DFT results

Within one-shot HSE06 on r2SCAN+rVV10 orbitals and geometries, a free-standing (001) film of 6 cation layers cut from polar orthorhombic (Pca21) Hf0.5Zr0.5O2 (polar axis c, Hf and Zr in alternate planes, 1×2 cell, with 2 × (OH⁻ added on the positive face and H⁺ added on the negative face), doped with 1 Ba for Hf and 1 O vacancy per 53 Å² cell, dopants in the outermost cation layer at the polarization's positive face) (remark: not checked against measurements; includes a lasting rearrangement of the host; sensitive to the arrangement of H; the k-mesh can miss a band edge) is found to have a surface ionization energy at the positive end of the polarization of 7.52 eV, an ionization potential of the negatively polarized surface of 6.31 eV, an electron affinity (positive polarization face) of 2.52 eV, an Eea (negatively polarised face) of 1.32 eV and a theoretical band gap Eg (counting any surface states) of 5.0 eV.

Within scalar-relativistic r2SCAN, an isolated pair of neutral Re and Tl atoms (lowest electronic state found) is found to have an energy of the next electron configuration found above the lowest at 0.45 Å separation of 0.70 eV, an energy of the next electron configuration found above the lowest at 0.6 Å separation of 0.63 eV, an energy of the next electron configuration found above the lowest at 0.7 Å separation of 0.54 eV, an energy of the next electron configuration found above the lowest at 0.8 Å separation of 0.34 eV, an energy of the next electron configuration found above the lowest at 0.9 Å separation of 0.03 eV and an energy of the next electron configuration found above the lowest at 1 Å separation of 0.37 eV.

Within HSE06-D3(BJ) on r2SCAN+rVV10 geometries, a bilayer of WSiGeN4 (N-Si-N-W-N-Ge-N from the bottom) in AbBcBbA AbBcBbA stacking (stacking listed bottom to top, anions in uppercase) (remark: not checked against measurements) is found to have an out-of-plane potential difference (top minus bottom, in vacuum) of -1002.6 mV.

single Cs atom on S-deficient freestanding monolayer 1T-TiS2, with a closest pair of S atoms removed from the top and bottom surfaces (adsorption configuration, supercell of 46 atoms excluding the adatom) was studied in r2SCAN+rVV10, where its work function Φ from the vacuum level on the atom's side equals 4.33 eV.

polar orthorhombic HfO2 (space group Pca2_1) with 3.12% of the cations replaced by Al and 3.12% by P (0 GPa, Hf30AlPO64 quasirandom supercell, single configuration) was studied in HSE (remark: not checked against measurements; a more distorted form of the stress-free polar phase is lower), where its bulk modulus (Voigt–Reuss–Hill average) equals 180 GPa and its isotropic aggregate shear modulus, (GV + GR)/2 equals 95 GPa.

HCHO(ads) → HCO(ads) + H(ads) on acetylacetonate-covered Ru(0001) (2.5 ligands/nm²) (1.59 nm² cell, acac: acetylacetonate) was studied in harmonic transition-state theory on RPBE//rev-vdW-DF2 (remark: any barrier to entering the layer is left out), where its log10 of the probability of reaction per impinging gas molecule at 300 °C, provided the layer does not block it equals -5.5.

substitutional F at the O site in a-InGaZnO with In:Ga:Zn = 2:1:1 (oxygen position formerly bound to two gallium atoms at 1.86 and 1.88 Å, zinc at 2.10 Å and indium at 2.14 Å) was studied in HSE06 (relaxed in HSE06) (remark: a learned potential made the glass; not checked against measurements; one site in one model; includes a lasting rearrangement of the glass), where its Fermi level, counted upwards from the conduction band minimum, at which the ion takes two electrons and parts into a neutral O vacancy and a distant ion (charge +1) equals 0.66 eV.

Within LAK on r2SCAN geometries, an In atom (neighbours O at 2.00, 2.13 and 2.15 Å; H at 1.73 Å; nearest metal Zn at 3.29 Å; 1.73 Å from the defect) at an O vacancy with one H 3.5 Å away (charge -1; as H on metal; the missing O was bonded to 3 In and 1 Zn; the metals nearest to the vacant site are Zn at 1.5 Å, Zn at 1.7 Å, Zn at 1.8 Å, Zn at 2.4 Å and Zn at 3.2 Å) in InGaZnO4 (amorphous) (remark: such values missed their lab check, which had only other elements; a learned potential made the glass; metals trap two of the electrons, and in HSE06 such forms are almost never as stable as charge +1; includes a lasting rearrangement of the glass) is found to have a ¹¹⁵In NMR quadrupolar coupling parameter C_Q of -410 MHz and an EFG tensor asymmetry of 0.25.

COOH adsorbed on Rh(211) precovered with hexafluoroacetylacetonate at 1.7 per nm² (1.78 nm² cell, hfac: hexafluoroacetylacetonate) was studied in optB88-vdW//rev-vdW-DF2 (remark: the same calculation in rev-vdW-DF2 missed its lab check on clean surfaces; the layer has a lower arrangement that the search missed; the search may have missed a lower arrangement of the layer; the clean surface's cell may differ in width), where its ΔΔE_ads vs. clean surface (positive = weaker binding) equals -0.28 eV.

Sn on Hf's site next to Ti on Hf's site in monoclinic HfO2 [P21/c] (charge -1, spin 1/2, about C1 symmetry, nucleus: Ti with 7 O at 2.02 to 2.28 Å, part of the defect and with the most spin) was studied in r2SCAN on HSE06 geometries (remark: transition-metal guests' couplings missed their lab check; the orbital term is left out, and may be large; in a test radical the isotropic part was over 25% off the all-electron value), where its axial component of the ⁴⁷Ti hyperfine tensor, (A∥ − a_iso)/2 equals -15.3 MHz.

A C atom (in C4H13N2Si; bonded to 3 H and N; one of 4 alike) of the adsorbed product of the step SiH(NMe2)3 → SiH(NMe2)2* + NMe2* on bare TiN(100) (coverage 0.86 per nm²) was studied in PBEsol ΔSCF on r2SCAN+rVV10 geometries (remark: not checked against measurements; the program warned about the relaxation's electronic state; the product may have lower forms; the hole is probably overscreened in this small cell; a charge-transfer final state, so the main line may lie higher), where its EB(C 1s) + Φ(adsorbate-free surface) − EB(C 1s, C bonded to 3 H and N in gas-phase SiH(NMe2)3) equals -1.56 eV.

Mg on Si's site next to Ti on Si's site in 4H-SiC [P63mc] (4H polytype, charge -1, spin 1/2, on the quasi-cubic site of Si and the quasi-cubic site of Si, about C1 symmetry, nucleus: Si with 4 C at 1.85 to 1.89 Å, 1.85 Å from the atom with the most spin, mean of 2 alike) was studied in HSE (remark: the isotropic part lacks core polarization), where its weakest principal silicon-29 hyperfine coupling equals 27.6 MHz, its ²⁹Si A-tensor principal component of second-largest magnitude equals 28.1 MHz and its largest-magnitude principal value of the ²⁹Si hyperfine tensor equals 29.4 MHz.